Compound  Symmetry  System  Method  Work of adhesion W_ad on Co(0001) (r2SCAN) [J/m^2]  Adhesion-to-cohesion ratio for contact with cobalt (0001) at the r²SCAN level  r²SCAN-calculated excess energy per unit area of the interface with Co(0001) [J/m^2]
AlB2-type TiB2  P6/mmm, No. 191  partner: Co(0001)  r²SCAN  3.87  0.88  1.56